{"compound": "α-AsGaO4", "method": "r2SCAN", "lattice thermal conductivity κa at room temperature from r2SCAN BTE calculations [W/m·K]": 3.30, "component of the lattice thermal conductivity tensor along b at room temperature (DFT-r2SCAN, BTE) [W/m·K]": 3.30, "κL along c at room temperature (r2SCAN-BTE) [W/m·K]": 5.79, "r2SCAN BTE mean free path Λ50 at 50% thermal conductivity accumulation at room temperature [nm]": 33.4, "κL (avg., isotopically pure, 300 K, r2SCAN-BTE) [W/m·K]": 4.14, "relative weight of four-phonon processes in the scattering of heat-conducting phonons at room temperature (r2SCAN Boltzmann transport) [%]": 28.0}